DFT results

Task: estimate the r2SCAN meta-GGA result for Te substituting for P (site 2 of 3) in SrP2 (P21/c, No. 14) (1 in 24).
Answer: lattice constant a 6.188 Å, b lattice parameter 12.01 Å, length of lattice vector c 7.638 Å, average of the 2 shortest interatomic distances from the doping site 2.810 Å and change in average atomic volume 2.140 %

Task: estimate the HISS+SOC result for InBi2S4I (010) (C2/m, No. 12) (5.9 Å film).
Answer: electron affinity (EA) 4.49 eV

Task: estimate the DFT (PBEsol) result for neutral Si on the Sn site in SnCdSiO5 (C2/c, No. 15) (48-atom cell, from the pure elements).
Answer: formation energy -2.44 eV

Q: What does r2SCAN meta-GGA give for Zn2Mg7Ca3 (R-3m, No. 166)?
A: The lattice constant a is 6.108 Å and the length of lattice vector c is 28.28 Å.